Computed values

crystal, case, functional, remark, result
"amorphous mixed oxide of indium, gallium and zinc in the atomic proportions 10:1:1", "O atom (neighbours In at 2.08 Å (which has 5 O), In at 2.18 Å (5 O), In at 2.27 Å (4 O), In at 2.35 Å (5 O); 2.91 Å from the defect) at an O vacancy holding two H (charge 0; as two H on metals; the missing O was bonded to 2 In and 1 Ga; nearest metals In at 1.8 Å, In at 2.1 Å, Ga at 2.9 Å, In at 3.2 Å and In at 3.5 Å)", DFT-r2SCAN, not checked against measurements; a learned potential made the glass; with the core hole its sign may differ, "initial-state O 1s core-level binding energy shift relative to the O average in the defect-free film 0.11 eV; O 1s BE shift (initial state only, same atom, defective minus pristine) 0.27 eV"
a shorted capacitor of polar (Pca21) ZrO2 (111) between Au(111) electrodes, "6 cation planes thick, fcc Au strained to fit the film, abrupt single-domain model, polarization counted from cubic fluorite", PBEsol on r2SCAN+rVV10 geometries, the same calculation in r2SCAN+rVV10 missed its lab check; the electrode is strained by up to 6.8%; an electrode reconstructed; includes any change in the interface's bonding, ΔΦB for electrons (P away from electrode − P toward electrode) 0.28 eV